formula & space group & system & method & remark & result \\
\hline
HRhS₂ & - & P_S (4-fold site) in a sheet, 1 in 16 & DFT-r2SCAN & - & lattice constant a 3.549 Å; lattice constant b 4.608 Å; height between the outermost atoms 6.253 Å; mean distance from the doped site to its 4 nearest neighbours 2.305 Å; change in area per atom -0.470 % \\
ordered Sn₀.₂₅Si₀.₇₅O₂ & C2, no. 5 & neutral V_O (site 3 of 4), 24-atom cell & DFT-r2SCAN & doubtful: the result may have an error that comes from the set-up or the analysis & mean outward shift of the defect site's first shell of neighbours -0.140 Å \\
AlV₃ & Pm3̄n, no. 223 & Nb_Al, 12.5% Nb & DFT-HSE06 & - & density of states within about 0.4 eV of the Fermi level 0.966 states/eV per atom \\
ordered Zr₀.₅Ti₀.₅CoGe & Cm, no. 8 & - & DFT-HSE06 & - & volume 14 Å³ per atom \\
FeLiMgO₃ & C2, no. 5 & Sn_Fe, 1 in 8 & DFT-r2SCAN & - & lattice constant a 5.067 Å; lattice constant b 8.986 Å; lattice constant c 2.985 Å; mean distance from the doped site to its 6 nearest neighbours 2.064 Å; change in volume per atom 1.750 % \\
Cs5HBr4 & I4/mmm & - & DFT-PBEsol & - & energy of formation -1.5 eV per atom \\
ordered ZrIn₀.₅Al₀.₅(100) slab & I4̄m2, no. 119 & 4.1 Å film & BLYP & doubtful: it includes the strain energy of another functional's geometry & surface energy 1.0 J/m² \\
ordered Sc₀.₅Al₀.₅N & Pmc2₁, no. 26 & Hg_Al, 1 in 8 & rev-vdW-DF2 & doubtful: the moment doesn't fit the electron count, so bands are partly filled on this k-mesh & net spin moment of the cell 0.721 μB; largest spin moment on one atom 0.117 μB \\
Nb₅W₃ & P4/mmm, no. 123 & neutral V_W (site 1 of 2), 32-atom cell, Nb-rich & PET-OMat-S (machine-learned potential) & - & defect formation energy 2.5 eV \\
Si₆TiV₂ & C222, no. 21 & Cr_V, 1 in 8 & MS-B86bl & doubtful: it includes the strain energy of another functional's geometry & substitution energy 0.8 eV \\
OTi₃Zn₂(001) slab & P4₁32, no. 213 & 5.1 Å film & DFT-r2SCAN & - & density of states within about 0.2 eV of the Fermi level 0.969 states/eV per atom \\
WTiMo2S8 & Pmm2 & Re substituting for Mo (site 2 of 2), 1 in 4 & r²SCAN+D3(BJ)-ATM & - & density of states within about 0.4 eV of the Fermi level 0.213 states/eV per atom \\